rev-vdW-DF2 run on single N adatom on bare Ti-terminated TiN(111) (remark: the program warned about an electronic state) finished: distance to the nearest Ti atom (at the easiest hop's saddle) = 1.86 Å, height above the clean surface's outermost atom (at the easiest hop's saddle) = 1.25 Å, Bader charge (at the easiest hop's saddle) = -1.38 e, magnitude of its Hirshfeld spin moment (at the easiest hop's saddle) = 0.00 μB